Q: What does PBE give for Cu2H2OS in Pm (remark: doubtful: the gap is so narrow that the bands may be crossed or inverted)?
A: The calculated smallest direct gap is 0.020 eV.

Task: estimate the HSE06@PBE result for aluminium nitride (+1.5% equibiaxial strain in (0001)).
Answer: calculated smallest direct gap 5.068 eV
Experimentally, unstrained AlN (wurtzite, P63mc) has a band gap of 6.2 eV (298 K).

Task: estimate the LDA result for MgTaNbO6 in P42nm (+2.25% biaxial strain in the (001) plane, other dimensions held).
Answer: calculated smallest direct gap 2.345 eV

Task: estimate the rev-vdW-DF2 result for BiAgSeCl2 in Cmcm (constrained to the AgBiSCl2 lattice).
Answer: calculated smallest direct gap 1.203 eV

Task: estimate the PBE result for SnHf3O8 in P2/m (pressurized to 3 GPa).
Answer: calculated smallest direct gap 3.089 eV

Q: What does HSE06@PBE give for K4PbCTe in R3m?
A: The calculated smallest direct gap is 1.659 eV.

Task: estimate the HSE06@PBE result for a sheet of Mo2SeS3 (-1.2% uniaxial strain along a shortest lattice vector).
Answer: calculated smallest direct gap 2.326 eV

Task: estimate the HSE06@PBE result for W2Mo2SeTe7 in Pm (-0.5% uniaxial strain along [010]).
Answer: calculated smallest direct gap 1.297 eV

Task: estimate the PBE result for AlGaLu2O6 in R3 (constrained to the In2GaAlO6 lattice).
Answer: calculated smallest direct gap 4.234 eV

Task: estimate the HSE06@PBE result for Zr3GeO8 in Amm2 (on the lattice of Zr3HfO8).
Answer: calculated smallest direct gap 3.760 eV

Task: estimate the vdW-DF2 result for SiGe5N8 in Pm (+1.5% equibiaxial strain in (001)).
Answer: calculated smallest direct gap 2.416 eV

Q: What does PBE+D3(BJ) give for Zn8S7Se in Pm (uniaxial strain ∥ [010]: +3%)?
A: The calculated smallest direct gap is 1.759 eV.